We ran r2SCAN+rVV10 on yttrium monoselenide (100) on top of lithium orthoniobate (100) (remark: this method failed a lab check: work of separation) and found that its separation work is 0.77 J m⁻². We ran r2SCAN+rVV10 on the sodium (110)/osmium diboride (110) interface and found that its ideal work of separation (W_sep) is 1.87 J m⁻², its work of adhesion (lesser of the work of separation and twice the metal surface energy) is 0.53 J m⁻², its contact angle (CA) is 0 degrees and its interface distance d_int is 2.05 Å. When cubic tantalum nitride (100) on top of bismuth telluride (0001) is calculated with r2SCAN+rVV10 (remark: this method failed a lab check: work of separation), the separation work is 0.80 J m⁻². We ran r2SCAN+rVV10 on cadmium telluride (110) on top of CdZnTe2 (112) [zincblende (110)], coincidence cell 2 and found that its separation work is 0.78 J m⁻², its shortest interatomic distance across the interface is 2.64 Å and its interfacial dipole is -0.07 eV. When the palladium (001)/lanthanum scandate (100) interface is calculated with r2SCAN+rVV10 (remark: this method failed a lab check: a work of adhesion's change between two substrates), the ideal work of separation (W_sep) is 1.55 J m⁻², the work of adhesion (lesser of the work of separation and twice the metal surface energy) is 1.55 J m⁻² and the contact angle (CA) is 105 degrees. When P4/mmm TiAlN2(001) [rock salt (100)] on Fdd2 Au2O3(010) is calculated with r2SCAN+rVV10 (remark: this method failed a lab check: work of separation), the separation work is 6.17 J m⁻². We ran r2SCAN+rVV10 on zirconium diselenide (0001) on top of aluminum phosphide (111)A and found that its separation work is 0.61 J m⁻², its shortest interatomic distance across the interface is 2.58 Å and its interfacial dipole is 0.43 eV. When R3m MoS2(0001) on I-42d AgAlS2(101) is calculated with r2SCAN+rVV10, the separation work is 0.31 J m⁻², the shortest interatomic distance across the interface is 2.70 Å and the interfacial dipole is -0.29 eV.